First-principles data

TbPdAs (space group Pnma, no. 62) by r2SCAN => electrons per atom (filled shells, As 4p) 3.8, band centre from the Fermi level (filled shells, As 4p) -3.83 eV
LaCuFeO₄(O₂) (space group P1, no. 1) by r²SCAN+U => electrons per atom (filled shells, Fe 3d) 5.7, band centre from the valence band top (filled shells, Fe 3d) -4.98 eV, electrons per atom (filled shells, O 2p) 4.6, band centre from the valence band top (filled shells, O 2p) -2.81 eV
FrKSnS₃ (space group C2/m, no. 12) by r²SCAN+rVV10 => electrons per atom (filled shells, K 3p) 6.0, band centre from the valence band top (filled shells, K 3p) -12.70 eV, electrons per atom (filled shells, Sn 5s) 1.2, band centre from the valence band top (filled shells, Sn 5s) -7.79 eV, electrons per atom (filled shells, Sn 5p) 2.0, electrons per atom (filled shells, S 3p) 4.9
Mg₄CuZn (space group I422, no. 97) by r2SCAN => electrons per atom (filled shells, Cu 3d) 9.9, band centre from the Fermi level (filled shells, Cu 3d) -3.39 eV, electrons per atom (filled shells, Zn 3d) 10, band centre from the Fermi level (filled shells, Zn 3d) -7.75 eV
RaMnH9 (space group P63/mmc) by r2SCAN => electrons per atom (filled shells, Mn 3d) 6.2, band centre from the valence band top (filled shells, Mn 3d) -0.96 eV, electrons per atom (filled shells, H 1s) 1.2, band centre from the valence band top (filled shells, H 1s) -2.00 eV
Ag₅SeO₆ (space group C2/m, no. 12) by r2SCAN => electrons per atom (filled shells, Ag 4d) 9.8, band centre from the Fermi level (filled shells, Ag 4d) -2.84 eV, electrons per atom (filled shells, Se 4p) 1.5, band centre from the Fermi level (filled shells, Se 4p) -7.35 eV, electrons per atom (filled shells, O 2p) 4.9, band centre from the Fermi level (filled shells, O 2p) -3.91 eV
BaLa₂Ru (space group R3̄m, no. 166) by r2SCAN => electrons per atom (filled shells, Ru 4d) 7.5, band centre from the Fermi level (filled shells, Ru 4d) -1.78 eV
YNbO2(SeO3)2 (space group Cmce) by r2SCAN => electrons per atom (filled shells, O 2p) 4.9, band centre from the valence band top (filled shells, O 2p) -3.18 eV